bimolecular gas-phase abstraction step OH + Ta(CH3)3Cl2 → H2O + Ta(CH2)(CH3)2Cl2 by transition-state theory with Eckart tunneling on ωB97M-V//ωB97X-D3(BJ) (remark: not checked against measurements; overstated, as the saddle lies below the reactants; the pair may be trapped as a complex) => log10 k at 100 °C (high-pressure limit, k in cm³ molecule⁻¹ s⁻¹) -9.6, log10 k at 200 °C (high-pressure limit, k in cm³ molecule⁻¹ s⁻¹) -10.1, log10 k at 300 °C (high-pressure limit, k in cm³ molecule⁻¹ s⁻¹) -10.5, log10 k at 400 °C (high-pressure limit, k in cm³ molecule⁻¹ s⁻¹) -10.7
a shorted capacitor of polar (Pca21) ZrO2 (001) between Ti-ended TiN(111) electrodes, 8 cation planes thick, rock-salt TiN strained to fit the film, abrupt single-domain model, polarization counted from cubic fluorite, with 1/2 H added for each outermost cation at its top interface, polarized away from the top interface by TASK on r2SCAN+rVV10 geometries (remark: not checked against measurements; a band edge is near the Fermi level in r2SCAN+rVV10, so carriers may spill into the film) => out-of-plane internal field E_int in the film (positive if parallel to the polarization) -3.8 MV/cm
hafnium zirconate (Pc), F(O)–F(O) complex, polar orthorhombic phase, Hf and Zr in alternate (001) planes, charge -1, spin 1/2, on the O site with 1 Hf and 2 Zr at a mean 2.11 Å and the O site with 1 Hf and 2 Zr at a mean 2.11 Å, about C1 symmetry, nucleus: Hf with 7 O at 2.04 to 2.23 Å, 3.5 Å from the atom with the most spin by DD-PBE0 on HSE06 geometries (remark: hardly checked against measurements for such a metal; this charge is never the stable one; the isotropic part lacks core polarization) => ¹⁷⁷Hf Fermi contact hyperfine interaction -9.81 MHz, axial part (A∥ − A_iso)/2 of the ¹⁷⁷Hf hyperfine tensor 2.43 MHz
first transition state in the aqueous cleavage of the Si-O bond of Si(CH2CH2CF3)(OH)2-OSiH3 (a cluster model of a low-k film or a silane's monolayer) by HF2⁻, 3 further explicit waters, etchant at 1 mol/L, associative path; at this point: Si-F forms by B3LYP-D4/C-PCM => Si(central)–O(leaving) bond length 1.708 Å, imaginary-mode frequency ν_i (magnitude) 102 cm^-1, length of the forming Si–F bond 2.114 Å, angle between the forming bond and the leaving-group bond 175 deg
magnesia (Fm-3m), Ti(Mg)–V(Mg) complex, charge +2, spin 1, about C2v symmetry, nucleus: Ti with 6 O at 1.88 to 2.10 Å, part of the defect, 4.58 Å from the atom with the most spin by DD-PBE0 on HSE06 geometries (remark: not checked against measurements; HSE06, which gave the structure, may spread the hole too far) => C_Q(⁴⁷Ti) -13.6 MHz
gaseous AuCl(N2), name: chloro(dinitrogen)gold by binary-encounter-Bethe (BEB) theory on G0W0 levels//ωB97X-D3(BJ) (remark: not checked against measurements) => total cross section for ionization by electron impact at 100 eV 12.5 Å², total cross section for ionization by electron impact at 200 eV 10.2 Å², total cross section for ionization by electron impact at 500 eV 6.14 Å², total cross section for ionization by electron impact at 1000 eV 3.76 Å²
Ga2O3 (amorphous), O atom (bonded to 3 Ga; 3.88 Å from the defect) at an O vacancy (charge 0; the missing O was bonded to 3 Ga; nearest metals Ga at 1.4 Å, Ga at 1.6 Å, Ga at 2.3 Å, Ga at 3.1 Å and Ga at 3.6 Å) by DFT-r2SCAN (remark: such values missed their lab check; a learned potential made the glass) => ¹⁷O quadrupolar coupling constant C_Q 6.23 MHz, EFG asymmetry parameter η 0.15
amorphous In-Zn oxide (In:Zn = 1:3), O atom (bonded to 1 In and 3 Zn at 1.97 to 2.20 Å), defect-free, quenched sample 6 by r2SCAN with semicore states (remark: such values missed their lab check; a learned potential made the glass) => ¹⁷O quadrupolar coupling constant C_Q -2.43 MHz
bare (001) surface of the monoclinic polymorph of ZrO2, ordered monolayer of the phosphonic acid C12H27O3P (R-PO(OH)2 → RPO3H* + H*, R = dodecyl, H* on a surface anion) by BEEF-vdW on rev-vdW-DF2 geometries (remark: this kind of calculation missed its lab check; at one density or more, includes a rearrangement of the surface; at one density or more, protons moved, so the layer isn't quite the equation's product) => optimal packing density in terms of energy per molecule, comparing 2.48 and 3.73 2.48 molecules/nm²
volume diffusion of H in BCC Nb by RPBE (remark: the same calculation in r2SCAN missed its lab check) => interstitial H hop barrier 0.15 eV
neutral 180° domain wall in SnS-type monolayer SnGeSe2 with Ge and Se on top and Sn and Se at the bottom, started on a row with a lower metal, two walls per 6 cells by DFT (LDA) (remark: not checked against measurements; the wall may be at a saddle, and functionals differ widely) => domain wall formation energy (< 0 when stripe domains are lower in energy) 25.78 meV/Å, peak polar displacement between the walls normalised to that of the uniformly polarised layer 0.90
Ga7AlAs8 (F-43m), Mo(i), an ordered alloy by DFT-r2SCAN => Bader charge of the Mo atom in charge state +2 0.59 e, Bader charge of the Mo atom in charge state +1 0.36 e, Bader charge of the Mo atom in charge state 0 0.23 e